TiAl8 (I4/mmm), (110) surface, 12.2 Å film by r2SCAN => E_surf 1.06 J/m2
K2NiF4-type dicalcium silicate, tantalum on the calcium site (Ta_{Ca}), 1-in-10 replacement by HSE06 => calculated widest DOS gap near the Fermi level EF 3.310 eV, calculated E_LUMO − E_HOMO 1.924 eV, total magnetic moment per cell 3 Bohr magnetons
BCuSSe (I212121), neutral sulfur-on-boron antisite defect (S_{B}), 32-atom cell, chemical potentials of the pure elements by r2SCAN => energy of formation 3.41 eV
Ge4La3PdPt (Cm) by PET-MAD-S 1.6 (machine-learned potential) => volume per atom 23.0 Å³/atom
Mo4SSeTe14W4 (P1) by MACE-MPA-0 (machine-learned potential) (remark: doubtful: it includes the strain energy of another functional's geometry) => mixing energy relative to W2Mo2SeTe7 and W2Mo2STe7 in the Cm structure 0.163 meV per atom
BiS7Ta4 (R-3m), two solute atoms far from each other by HSE12s (remark: doubtful: it includes the strain energy of another functional's geometry) => defect–defect interaction energy (negative if attractive) -0.047 eV
Pb3SeSn3Te5 (P2/m), aluminum on the lead site (Al_{Pb}) (next to 6 Te), 1-in-6 replacement by MACE-MPA-0 (machine-learned potential) => energy of substitution 0.49 eV
half-Heusler GePtTi, molybdenum on the germanium site (Mo_{Ge}), with 25% molybdenum by PBEsol+SOC (remark: doubtful: the moment doesn't fit the electron count, so bands are partly filled on this k-mesh) => total magnetic moment per cell 0.630 Bohr magnetons, maximum spin magnetic moment on a single atom 0.406 Bohr magnetons, largest magnitude of the atomic orbital moment μL 0.009 Bohr magnetons
Ag9In5 (P3m1) by OFR2 (remark: doubtful: it includes the strain energy of another functional's geometry) => formation energy per atom 0.06 eV/atom
Al3CrLa2 (P63/mmc) by N12 (remark: doubtful: it includes the strain energy of another functional's geometry) => formation energy per atom -0.29 eV/atom
Ti2MoMn3, (110) film, about 8 Å thick by r2SCAN (remark: doubtful) => magnetization M 0.62 μB/atom
N3Sc2Y (Cmcm), phosphorus on the nitrogen site (P_{N}) (next to 2 Sc and 3 Y), 1-in-18 replacement by HSE06 => lattice parameter a 11.65 angstrom, b-axis lattice constant 6.505 angstrom, unit-cell edge length c 4.783 angstrom, mean dopant–neighbour distance over the 5 closest atoms 2.520 angstrom, relative variation of the volume per atom 3.882 %
CaInNi5 (C2/m), gold on the nickel site (Au_{Ni}) (6-fold site), 1-in-30 replacement by PBEsol => energy of substitution -0.25 eV
MgNSc3 (Pm-3m), neutral magnesium-site vacancy (V_{Mg}), 35-atom cell, chemical potentials of the pure elements by PBEsol => energy of formation 2.08 eV
5H-AlCaSi, arsenic on the silicon site (As_{Si}) (site 3 of 3), 1-in-20 replacement by HISS => DOS within ~0.4 eV of EF 0.221 states/eV per atom
Cu2In2S3Se2Zn (Cm) by MACE-MPA-0 (machine-learned potential) => formation energy per atom -0.52 eV/atom
Ga5HfSc2 (I4mm), neutral gallium-on-hafnium antisite defect (Ga_{Hf}), 64-atom supercell by r2SCAN => average outward movement of the atoms coordinating the defect site -0.018 angstrom, maximum host-atom displacement 0.351 angstrom
CoIr2Ru3 (P-3m1) by r2SCAN => DOS within ~0.2 eV of EF 1.007 states/eV per atom, degree of spin polarisation around EF -4.28 %, maximum spin magnetic moment on a single atom 1.981 Bohr magnetons
CrCs2I6In(110) (Fm-3m), thickness t = 16.6 Å by HISS (remark: not the ground state) => maximum spin magnetic moment on a single atom 3.439 Bohr magnetons
InZnZr2(100) (I4/mmm), thickness t = 8.7 Å by PBEsol => electron work function 3.86 eV
Mo2Nb3W (Imma) by r2SCAN => lattice parameter a 4.559 angstrom, b-axis lattice constant 6.447 angstrom, unit-cell edge length c 13.65 angstrom, density ρ 10.83 g/cm^3, mean nearest-neighbour (NN) spacing 2.783 angstrom, minimum interatomic distance 2.779 angstrom
Bi2Ra2Zn (C2/c), neutral bismuth-site vacancy (V_{Bi}), 30-atom cell, chemical potentials of the pure elements by r2SCAN => energy of formation 2.73 eV
B4OsPu (Cmmm) by r2SCAN (remark: not the ground state) => formation energy per atom -0.59 eV/atom
Ag6AlCu5 (Amm2), neutral boron at an interstitial site (B_{i}), 36-atom supercell by r2SCAN+D4 => DOS within ~0.4 eV of EF 0.288 states/eV per atom
Al3Ca2Pd (R-3m), germanium on the aluminum site (Ge_{Al}), 1-in-12 replacement by HISS => DOS within ~0.4 eV of EF 0.363 states/eV per atom
AuCu3-type Ir3U by PET-MAD-S 1.6 (machine-learned potential) => formation energy per atom -0.74 eV/atom
Hf7C2N5 (I4/mmm), Mo substituting for Hf (site 3 of 4), 14.3% Mo by r2SCAN-L => DOS within ~0.4 eV of EF 0.321 states/eV per atom
wurtz-stannite copper cadmium tin sulfide, zinc on the cadmium site (Zn_{Cd}), 1-in-4 replacement by r2SCAN => energy of substitution -0.25 eV
SrZn3 (Pmmn) by AM05 => DOS within ~0.4 eV of EF 0.497 states/eV per atom
chalcopyrite copper indium diselenide (I-42d), gadolinium on the indium site (Gd_{In}), 1-in-8 replacement by PBEsol => energy of substitution -2.16 eV
Mg7AuC12 (Cm), far pair by r2SCAN+rVV10 => defect–defect interaction energy (negative if attractive) -0.934 eV
HfV3In2C2 (P3m1), (11-20) surface, 6.1 Å film by r2SCAN => electron work function 3.73 eV